First-principles data

[N12-SX] As₂SiSr [No. 122], (110) facet, slab thickness = 10.1 Å (remark: doubtful: it includes the strain energy of another functional's geometry): E_surf = 0.53 J/m^2
[HSE06] AuClRb₂ [No. 166], (10-10) facet, slab thickness = 6.8 Å: IP = 4.42 eV
[SevenNet-l3i5 (machine-learned potential)] C₂GeSi₄ [No. 8], neutral V_Si (site 1 of 8), supercell size: 42 atoms, reference: pure elements (remark: doubtful: it relaxed to a cell whose proportions differ from the given one's by over 8%): E_f = -0.05 eV
[PBEsol] As₃SbTe₄Y₈ [No. 166], neutral Sb_As, supercell size: 32 atoms, reference: pure elements: E_f = 0.96 eV
[PBEsol] Co₃InY₃ [No. 63], Cd_In, 1-in-6 replacement: energy of substitution = 0.49 eV
[PET-OMat-S (machine-learned potential)] Co₆Nb₄Ta₃ [No. 166]: polycrystalline shear modulus in the Voigt-Reuss-Hill approximation = 85.72 GPa, polycrystalline Young's modulus (Hill) = 224.5 GPa, single-crystal elastic constant C11 = 328.9 GPa, single-crystal elastic constant C12 = 124.2 GPa, single-crystal elastic constant C13 = 130.9 GPa, single-crystal elastic constant C33 = 338.0 GPa
[MACE-MPA-0 (machine-learned potential)] ScZrFeSi2 [C2/m]: polycrystalline shear modulus in the Voigt-Reuss-Hill approximation = 78.67 GPa, polycrystalline Young's modulus (Hill) = 196.7 GPa, maximum zone-centre phonon frequency ω_max of the modelled cell = 401.5 cm⁻¹, Poisson's ratio from the Hill-averaged bulk and shear moduli = 0.250, longitudinal wave velocity of the polycrystalline aggregate = 6.765 km s⁻¹, transverse sound velocity v_t of the polycrystalline aggregate = 3.905 km s⁻¹
[r²SCAN+D3(BJ)] phosphonium bromide [No. 129]: calculated bandgap = 4.62 eV
[HSE06] CGaMo₂ MAX phase [No. 194], Hf_Mo, 1-in-16 replacement (remark: doubtful: it includes the strain energy of another functional's geometry): energy of substitution = -1.46 eV
[r²SCAN+SOC] GeSSc₆Te₄ [No. 12] (remark: doubtful: it includes the strain energy of another functional's geometry): formation energy referenced to the C2/m phases of Sc₆GeS₅ and Sc₆GeTe₅ = 32.38 meV atom⁻¹
[r²SCAN] BiKSe₂ [No. 160], (11-20) facet, slab thickness = 4.2 Å: E_surf = 0.25 J/m^2
[PBEsol] Sn3Ge3Si10 [Cm]: density of states within about 0.4 eV of the Fermi energy = 0.087 states/eV per atom
[SCAN+rVV10] 2H-molybdenum ditelluride, As_Mo, 1-in-8 replacement: calculated highest occupied to lowest unoccupied eigenvalue gap = 0.000 eV
[HSE06] CdRb₂SnTe₄ [No. 121]: calculated widest band gap in the vicinity of the Fermi level = 1.667 eV, calculated highest occupied to lowest unoccupied eigenvalue gap = 1.667 eV
[PBEsol] Ca₂Ge₃Pd₄Sn [No. 115], As_Ge (4-fold site), 1-in-12 replacement: density of states within about 0.4 eV of the Fermi energy = 0.490 states/eV per atom
[PBEsol] F₆Rb₂Rh [No. 164]: total magnetic moment per atom = 0.11 Bohr magnetons per atom
[rVV10] Mo₅W₂ [No. 139], (001) facet, slab thickness = 11.0 Å (remark: doubtful: it includes the strain energy of another functional's geometry): E_surf = 3.56 J/m^2
[AFQMC] BrCl₂Li₂Rb [No. 71]: crystal binding energy relative to isolated atoms = 3.439 eV per atom
[r²SCAN] A15 chromium metal, Mg_Cr (12-fold site), 12.5% Mg substitution: lattice parameter a = 4.601 angstrom, ⟨d⟩ from the doped site to its 12 NNs = 2.625 angstrom
[r²SCAN] Hf₂RhZn [No. 123], (110) facet, slab thickness = 4.6 Å: calculated bandgap = 0.00 eV
[PET-MAD-S 1.6 (machine-learned potential)] strontium hexafluorogermanate [No. 225]: V/N = 18.7 Å^3/atom
[PBEsol] Tl4SSe [C2/m]: density of states within about 0.2 eV of the Fermi energy = 0.093 states/eV per atom
[rVV10] nickel perrhenate [No. 164], ultrathin sheet, 1-layer-thick film (remark: doubtful): conduction-band effective mass = 4.32 mₑ
[r²SCAN] Pt₃Rb₂S₄ [No. 69], neutral V_Pt (site 2 of 2), supercell size: 36 atoms, reference: pure elements: E_f = 1.92 eV
[PBE0] Ba₃Fe₂O₉Sr [No. 164], neutral V_O (6-fold site), cell size N_atoms = 45 (remark: not the ground state): calculated widest band gap in the vicinity of the Fermi level = 2.103 eV, calculated highest occupied to lowest unoccupied eigenvalue gap = 2.103 eV, net spin magnetisation per cell = 20 μB, largest on-site spin moment = 3.186 μB
[r²SCAN+D3(BJ)] ITaTe₄ [No. 2]: ΔE_f = -0.39 eV per atom
[HSEsol] NaPSe₃ [No. 2]: calculated minimum direct energy gap = 2.076 eV
[LDA] CGe₇ [No. 215]: theoretical Vickers hardness (H_v, empirical model) = 9.152 GPa, longitudinal wave velocity of the polycrystalline aggregate = 5.444 km s⁻¹, transverse sound velocity v_t of the polycrystalline aggregate = 3.253 km s⁻¹, θ_D^el = 402.6 K
[LDA] CuNi₄ [No. 12]: total magnetic moment per atom = 0.41 Bohr magnetons per atom
[LDA] Cu₃Sn, (0001) surface slab, with a thickness of about 8 Å (remark: doubtful: the k-mesh, or the interpolation on it, may be too coarse): work function = 4.82 eV
[PBEsol+DMFT] Sn2NiF6 [P-3]: calculated bandgap = 5.10 eV
[SevenNet-0 (machine-learned potential)] InSeO3F [P21/m] (remark: without LO-TO splitting): highest phonon wavenumber at q = 0 (without LO–TO splitting) = 791 cm⁻¹